Computed values

Cr1 I3 (space group #162), neutral V_I defect, 24-atom supercell by r²SCAN+D3(BJ) => mean outward relaxation of the nearest neighbours around the defect 0.202 Å, maximum atomic displacement in the host lattice 0.204 Å
As1 P3 (space group #146), neutral V_As defect, 36-atom supercell by DFT (r2SCAN) => mean outward relaxation of the nearest neighbours around the defect 0.200 Å, maximum atomic displacement in the host lattice 0.228 Å
SrCaCu2P2 (space group P-3m1), neutral Ca-on-Cu antisite, 24-atom cell by DFT (r2SCAN) => mean outward relaxation of the nearest neighbours around the defect 0.120 Å, maximum atomic displacement in the host lattice 0.307 Å
Al4 Cu1 In1 O8 (space group #216), neutral V_O defect (next to 3 Al and 1 Cu), 28-atom supercell by DFT (r2SCAN) => mean outward relaxation of the nearest neighbours around the defect -0.188 Å, maximum atomic displacement in the host lattice 0.759 Å
Ga4PAs3 (space group Pm), neutral As-on-P antisite (site 2 of 2), 32-atom cell by DFT (PBEsol) => mean outward relaxation of the nearest neighbours around the defect 0.056 Å, maximum atomic displacement in the host lattice 0.068 Å
C2 In3 La9 (space group #164), neutral V_C defect, 28-atom supercell by DFT (r2SCAN) => mean outward relaxation of the nearest neighbours around the defect 0.041 Å, maximum atomic displacement in the host lattice 0.130 Å
Mo2 S5 Se3 Ta2 (space group #156), neutral V_Se defect (site 2 of 3), 48-atom supercell by r²SCAN+D3(BJ) => mean outward relaxation of the nearest neighbours around the defect -0.035 Å
Al1 F4 Tl1 (space group #15), neutral V_F defect (2-fold site), 24-atom supercell by DFT (r2SCAN) => mean outward relaxation of the nearest neighbours around the defect 0.001 Å, maximum atomic displacement in the host lattice 0.225 Å
Heusler TiCu2In (space group #225), neutral Cu_Ti defect, 32-atom supercell by DFT (r2SCAN) => mean outward relaxation of the nearest neighbours around the defect -0.046 Å, maximum atomic displacement in the host lattice 0.046 Å
MnCu4ZnAl2 (space group P4/mmm), neutral Zn-on-Cu antisite, 32-atom cell by DFT (PBEsol) => mean outward relaxation of the nearest neighbours around the defect 0.020 Å, maximum atomic displacement in the host lattice 0.060 Å
La8 P3 Sb1 Te4 (space group #166), neutral V_Te defect (site 2 of 2), 32-atom supercell by DFT (r2SCAN) => mean outward relaxation of the nearest neighbours around the defect 0.014 Å, maximum atomic displacement in the host lattice 0.040 Å
As3 In5 P2 (space group #8), neutral P_In defect (site 2 of 5), 30-atom supercell by DFT (r2SCAN) => mean outward relaxation of the nearest neighbours around the defect -0.117 Å, maximum atomic displacement in the host lattice 0.122 Å
Cs2MoBr6 (space group Fm-3m), neutral Cs vacancy, 36-atom cell by DFT (r2SCAN) => mean outward relaxation of the nearest neighbours around the defect 0.002 Å, maximum atomic displacement in the host lattice 0.058 Å
MgCdTe2 (space group Pmn21), neutral Mg vacancy, 32-atom cell by DFT (r2SCAN) => mean outward relaxation of the nearest neighbours around the defect -0.146 Å, maximum atomic displacement in the host lattice 0.204 Å
Cu2 P3 Y2 (space group #2), neutral V_P defect (4-fold site), 28-atom supercell by DFT (r2SCAN) => mean outward relaxation of the nearest neighbours around the defect -0.075 Å, maximum atomic displacement in the host lattice 0.261 Å
Ag1 Hf2 Pd3 (space group #99), neutral Hf_Pd defect (next to 1 Ag, 5 Hf and 4 Pd), 24-atom supercell by DFT (r2SCAN) => mean outward relaxation of the nearest neighbours around the defect 0.051 Å, maximum atomic displacement in the host lattice 0.271 Å